Calculated properties

The (102̄) face of Zr₃Ca₂O₈ (P1̄, No. 2) was studied in r2SCAN meta-GGA, where its surface energy equals 1.05 J/m².

The (331) surface of Cd2P5 (F-43m) was studied in r2SCAN meta-GGA (remark: perhaps lowered by a distortion), where its surface energy equals 0.64 J/m².

The (101) face of Zn₈Be₈Ge₁₅OsN₃₂ (P4̄, No. 81) was studied in r2SCAN meta-GGA (remark: may be polar), where its surface energy equals 1.93 J/m².

Within r²SCAN+rVV10, the (210) face of Ag₂Tb₅Sb (Pna2₁, No. 33) (remark: perhaps lowered by a distortion) is found to have a surface energy of 1.21 J/m².